DFT results

Compound & System & Functional & Remark & Mo 3d5/2 binding energy (referenced to the Fermi level, calibrated to one measured line) [eV] & Mo 3d5/2 CLS relative to the substrate component [eV] \\
\hline
pristine Mo(110) & surface Mo atom (bonded to 10 Mo, and to Cl of the adsorbate; level with the adsorbate-free surface's top heavy atom; one of 7 alike) beside the adsorbed product of the step TiCl3* → TiCl2* + Cl* (earlier: TiCl4 dissociates at its bond to Cl), adsorbed at a surface density of 0.89 × 10¹⁴ per cm² & RPBE ΔSCF on r²SCAN+rVV10 geometries & its lab check passed, but had no case like this; the product may have lower forms & 227.70 & -0.20 \\